DFT results

stannite CZTS by r²SCAN => 5p orbital population per Sn atom (occupied states) 2.0, 3p orbital population per S atom (occupied states) 4.9, occupied S 3p band centre relative to the VBM -4.22 eV